amorphous Al₂O₃ sandwiched between Mo(110) electrodes with 6.2 additional O atoms/nm², added Nb atom (bonded to 5 O at 2.02 to 2.15 Å and 1 Mo at 3.13 Å; 2.1 Å into the amorphous Al2O3 from the electrode's outer plane) at Nb on Al's site (2.1 Å into the amorphous Al2O3 from the electrode's outer plane) in a stack | PBEsol ΔSCF on r2SCAN geometries (remark: atoms' shifts narrowly missed their lab check; one small model of the interface; the stack has a lower, rebuilt form; a final state screened by an electron from the metal, up to 1 eV under the poorly screened one; the oxide's binding energies are probably too high) | Nb 3d binding-energy shift from gaseous NbF₅ (Fermi-level reference for the solid, vacuum-level reference for the gas): -12.43 eV